DFT results

Dissolved Mg in Nb4N3 in I4/mmm (rich limits set by the pure elements or spontaneous vacancies, ignoring other compounds) was studied in RPBE on r²SCAN geometries (remark: not checked against measurements), where its equilibrium activation energy of diffusion as an interstitial, from its most stable site (Nb-rich) equals 8.81 eV and its equilibrium activation energy of diffusion as an interstitial, from its most stable site (N-rich) equals 10.18 eV.
Within optB86b-vdW on r²SCAN geometries, Rh solute in IrO₂ (iridium(IV) oxide) in P4₂/mnm (rich limits from the elemental reference phases or the onset of spontaneous vacancy formation, neglecting secondary compound phases) (remark: not checked against measurements) is found to have an equilibrium activation energy of diffusion as an interstitial, from its most stable site (Ir-rich) of 5.37 eV and an equilibrium activation energy of diffusion as an interstitial, from its most stable site (O-rich) of 8.21 eV.
Within RPBE on r²SCAN geometries, Ti solute in HfB₂ (hafnium diboride) in P6/mmm (rich limits from the elemental reference phases or the onset of spontaneous vacancy formation, neglecting secondary compound phases) (remark: not checked against measurements; may not be converged with the cell's size; this route is in doubt) is found to have an equilibrium activation energy of diffusion as an interstitial, from its most stable site (Hf-rich) of 12.80 eV and an equilibrium activation energy of diffusion as an interstitial, from its most stable site (B-rich) of 15.74 eV.
Within r2SCAN meta-GGA, Ta solute in NbC (columbium carbide) in Fm3̄m (rich limits from the elemental reference phases or the onset of spontaneous vacancy formation, neglecting secondary compound phases) (remark: not checked against measurements; this route is in doubt) is found to have an equilibrium activation energy of diffusion as an interstitial, from its most stable site (Nb-rich) of 12.07 eV and an equilibrium activation energy of diffusion as an interstitial, from its most stable site (C-rich) of 12.13 eV.
Within RPBE on r²SCAN geometries, V solute in Nb₂N (niobium subnitride) in P3̄1m (rich limits from the elemental reference phases or the onset of spontaneous vacancy formation, neglecting secondary compound phases) (remark: not checked against measurements) is found to have an equilibrium activation energy of diffusion as an interstitial, from its most stable site (Nb-rich) of 5.76 eV and an equilibrium activation energy of diffusion as an interstitial, from its most stable site (N-rich) of 6.98 eV.
Within PBEsol on r²SCAN geometries, Rh solute in HfN (hafnium(III) nitride) in Fm3̄m (rich limits from the elemental reference phases or the onset of spontaneous vacancy formation, neglecting secondary compound phases) (remark: not checked against measurements) is found to have an equilibrium activation energy of diffusion as an interstitial, from its most stable site (Hf-rich) of 6.36 eV and an equilibrium activation energy of diffusion as an interstitial, from its most stable site (N-rich) of 7.37 eV.
Within RPBE on r²SCAN geometries, Re solute in NiSi₂ (nickel disilicide) in Fm3̄m (rich limits from the elemental reference phases or the onset of spontaneous vacancy formation, neglecting secondary compound phases) (remark: not checked against measurements) is found to have an equilibrium activation energy of diffusion as an interstitial, from its most stable site (Ni-rich) of 4.55 eV and an equilibrium activation energy of diffusion as an interstitial, from its most stable site (Si-rich) of 5.49 eV.
Li solute in W (wolfram) in Pm3̄n was studied in RPBE on r²SCAN geometries (remark: the same calculation in r2SCAN missed its lab check), where its equilibrium activation energy of diffusion as an interstitial, from its most stable site equals 3.57 eV.
Within PBEsol on r²SCAN geometries, Sb solute in NbN (niobium(III) nitride) in P6̄m2 (rich limits from the elemental reference phases or the onset of spontaneous vacancy formation, neglecting secondary compound phases) (remark: not checked against measurements; this route is in doubt) is found to have an equilibrium activation energy of diffusion as an interstitial, from its most stable site (Nb-rich) of 11.75 eV and an equilibrium activation energy of diffusion as an interstitial, from its most stable site (N-rich) of 14.41 eV.
Cr solute in MoC (molybdenum monocarbide) in P6̄m2 (rich limits from the elemental reference phases or the onset of spontaneous vacancy formation, neglecting secondary compound phases) was studied in r2SCAN meta-GGA (remark: not checked against measurements), where its equilibrium activation energy of diffusion as an interstitial, from its most stable site (Mo-rich) equals 7.41 eV and its equilibrium activation energy of diffusion as an interstitial, from its most stable site (C-rich) equals 7.83 eV.
Within PBEsol on r²SCAN geometries, Mn solute in Ni₂Si (dinickel silicide) in Pnma (rich limits from the elemental reference phases or the onset of spontaneous vacancy formation, neglecting secondary compound phases) (remark: not checked against measurements) is found to have an equilibrium activation energy of diffusion as an interstitial, from its most stable site (Ni-rich) of 4.63 eV and an equilibrium activation energy of diffusion as an interstitial, from its most stable site (Si-rich) of 4.71 eV.
Ag solute in IrSi (iridium monosilicide) in Pnma (rich limits from the elemental reference phases or the onset of spontaneous vacancy formation, neglecting secondary compound phases) was studied in RPBE on r²SCAN geometries (remark: not checked against measurements), where its equilibrium activation energy of diffusion as an interstitial, from its most stable site (Ir-rich) equals 2.80 eV and its equilibrium activation energy of diffusion as an interstitial, from its most stable site (Si-rich) equals 4.12 eV.